First-principles data

Q: What does SevenNet-l3i5 (machine-learned potential) give for In_Al (next to 12 Ti) in Ti8Al3 (#12) (1 out of 9)?
A: The substitution energy E_sub is 0.4 eV.

Q: What does r2SCAN+D4 give for Se substituting for Te (site 3 of 8) in CdHg7Te8 (Cm) (1 in 24) (remark: doubtful: it includes the strain energy of another functional's geometry)?
A: The substitution energy E_sub is -0.1 eV.

Q: What does PET-OMat-S (machine-learned potential) give for Hf substituting for Sc in Sc3Pd2In4 (P3) (1 in 9)?
A: The substitution energy E_sub is 0.8 eV.

Task: estimate the HSE06 result for Al_Sn in La2Pt3Sn (#194) (1 out of 6) (remark: doubtful: it includes the strain energy of another functional's geometry).
Answer: substitution energy E_sub -0.1 eV